First-principles data

We ran r2SCAN+rVV10 on the etch step (*N)2(*NH)SiCl + H2O(g) → (*N)(*NH)SiCl(OH) + *NH (H2O breaking the Si-N back bond (to *N)) on (0001) surface of β-Si3N4 terminated by Cl (6.0 nm⁻²) and NH (6.0 nm⁻²) (periodic slab with a lateral area of 1.50 nm²) (remark: this method missed its lab check on barriers) and found that its activation barrier relative to the adsorbed reactants is 2.28 eV, its relative TS energy (separated reactants = 0) is 2.11 eV and its reverse activation barrier is 1.67 eV.
We ran RPBE//r2SCAN+rVV10 on the etch step (*O)2SiF2 + Cl2(g) → (*O)SiClF2 + *OCl (Cl2 breaking the Si-O back bond) on (0001) surface of α-quartz SiO2 with 9.7 F per nm² (lateral cell area of 1.44 nm²) (remark: r2SCAN+rVV10 missed its lab check on barriers; a lower path may exist) and found that its activation barrier relative to the adsorbed state is 2.75 eV, its transition-state energy vs. reactants at infinite separation is 2.89 eV, its reverse activation barrier, E_a,rev is 0.29 eV and its maximum energy climb along the reaction path, from any state to a later one is 2.89 eV.
When the reaction H2O(g) → OH* + H* (dissociative adsorption; OH goes to the Sn atom and H to the Ge atom) at neighbouring atoms of two dimers in one row (bare Ge and bare Sn) on unpassivated, adsorbate-free Ge(001) surface, 2×1 (2.56 nm² slab cell) is calculated with RPBE//r2SCAN+rVV10 (remark: r2SCAN+rVV10 missed its lab check on barriers), the activation barrier relative to the adsorbed state is 0.95 eV, the saddle-point energy relative to the separated reactants is 0.74 eV and the barrier for the reverse reaction is 0.89 eV.
We ran r2SCAN+rVV10 on the reaction O-SiH2(NHtBu)* + H2O → O-SiH2(OH)* + tBuNH2 (co-reactant's ligand exchange; following O-H* + SiH2(NHtBu)2 → O-SiH2(NHtBu)* + tBuNH2; the grafted Si is bonded to one O of the surface) on hydroxylated α-Al2O3(0001), with 15.3 bridging OH per nm² (periodic cell with a 1.37 nm² cross section) (remark: this method missed its lab check on barriers) and found that its energy barrier relative to the adsorbed reactants is 1.01 eV, its relative energy of the TS (separated reactants = 0) is 0.35 eV and its reverse energy barrier starting from an intermediate is 1.34 eV.
When the etch step (*Ge)(*GeH)GeBr2 → the surface without it + GeBr2(g) (GeBr2 leaving; once the site has reacted with 1 HBr) on Ge(110) with a monolayer of H (one on each outermost Ge atom) (periodic slab with a lateral area of 1.36 nm²) is calculated with rev-vdW-DF2//r2SCAN+rVV10 (remark: r2SCAN+rVV10 missed its lab check on barriers), the forward barrier height ΔE‡ is 0.53 eV, the reverse barrier height measured from the adsorbed product state is 0.84 eV and the overall E_a (max. rise from any state to a later one, incl. desorption) is 0.63 eV.
We ran rev-vdW-DF2//r2SCAN+rVV10 on the reaction SiH2Cl2 → SiH2Cl* + Cl* (dissociative adsorption) on bare Cu(100) facet (1.01 nm² slab cell) (remark: r2SCAN+rVV10 missed its lab check on barriers) and found that its activation barrier relative to the adsorbed state is 0.22 eV, its saddle-point energy relative to the separated reactants is -0.33 eV, its barrier for the reverse reaction is 0.74 eV and its overall barrier height, largest energy difference between any state and a later, higher one is 0.22 eV.
When the reaction O-H* + Ta(NMe2)5 → O-Ta(NMe2)4* + HNMe2 (first ligand exchange) on hydroxylated monoclinic HfO2(001), with 7.6 bridging OH per nm² (1.06 nm² cell) is calculated with rev-vdW-DF2//r2SCAN+rVV10 (remark: r2SCAN+rVV10 missed its lab check on barriers; crowded by its periodic images), the activation barrier relative to the adsorbed state is 0.32 eV, the saddle-point energy relative to the separated reactants is -0.60 eV and the activation energy of the reverse reaction starting from the adsorbed products is 0.17 eV.
We ran PBE0-D3(BJ) on r2SCAN+rVV10 geometries on the reaction Si-Si + H2S → Si-SH + H-Si of one molecule with one Si-Si bond in hydrogenated amorphous silicon (a-Si:H) containing 10% hydrogen (H12Si108 supercell) (for cleavage of one 2.35 Å bond selected for a low saddle-point energy, between the attacked Si (bonded to 4 Si) and the leaving Si (bonded to 4 Si, at 99°, 104° and 119° to the bond)) (remark: barely checked against measurements; a learned potential made the glass; probably about 0.2 eV too low, to judge by coupled cluster on molecules; the highest of 2 saddles) and found that its activation energy relative to the molecule's lowest-energy state next to the bond is 0.80 eV.
We ran HSE06-D3(BJ)//r2SCAN+rVV10 on the reaction Si-H* + Ta(NMe2)5 → Si-NMe2* + TaH(NMe2)4 (ligand's swap with surface hydrogen) on Si(100)-(2×1), with one H on each dimer atom (1.18 nm² cell) (remark: not checked against measurements) and found that its energy barrier relative to the adsorbed reactants is 1.29 eV, its relative energy of the TS (separated reactants = 0) is 0.34 eV, its E_a,rev (from adsorbed products) is 0.36 eV and its overall E_a (max. rise from any state to a later state, incl. desorption) is 1.29 eV.
When the etch step H2O2(g) → H2O (near the surface, with no covalent bond to it) + O (on the site's neighbour Ge and a further Ge), with the surface's Ge-Ge parted (the first reaction of H2O2 near the Si-Ge back bond of (*Ge)(*GeH)(*Si)SiH) on Si0.5Ge0.5(100)-2×1 with one H saturating the dangling bond of each dimer atom (near the site: one Ge that starts bonded to Si at 2.40, Ge at 2.43, Ge at 2.45 and Ge at 2.45 Å, 1.22 nm² cell) is calculated with r2SCAN+rVV10 (remark: this method missed its lab check on barriers; another bond may react more easily; one random arrangement of the alloy), the activation barrier relative to the adsorbed reactants is 0.78 eV, the relative TS energy (separated reactants = 0) is 0.45 eV and the ΔE‡_overall (maximum of E_j − E_i with state j after state i) is 0.78 eV.
When the reaction CH3* + H* → CH4(g) (recombinative desorption) at two bonded surface atoms (B-CH3 and N-H) on otherwise adsorbate-free GaN(10-10) surface (1.32 nm² slab cell) is calculated with HSE06-D3(BJ)//r2SCAN+rVV10 (remark: r2SCAN+rVV10 missed its lab check on barriers), the E_act is 2.19 eV and the activation energy of the reverse reaction starting from the adsorbed products is 1.85 eV.
When the etch step *Ti + *OH + HI(g) → *Ti-I + H2O(g) (HI turning OH into H2O) on hydroxylated anatase TiO2(001) carrying 4.7 singly coordinated OH per nm² (lateral cell area of 1.28 nm²) is calculated with rev-vdW-DF2//r2SCAN+rVV10 (remark: not checked against measurements; a barrierless path may exist; a higher saddle may lie on the way; the saddle covers only a later part of the step; the saddle may be that of another motion), the activation barrier relative to the initial state is 0.26 eV and the transition-state energy vs. reactants at infinite separation is -0.20 eV.